## In2SeS (P-3m1), ordered, space group P3m1, 0% unlike pairs
MACE-MPA-0+D3(BJ) (machine-learned potential) results
total energy with respect to the P-6m2 configuration with 33% unlike-atom pairs: 1.920 meV per atom